formula  space group  method  energy of formation [eV per atom]
trigonal Cu2TiCl6  P-3  DFT-r2SCAN  -1.27
cubic LiPdPtZn  F-43m  DFT-r2SCAN  -0.62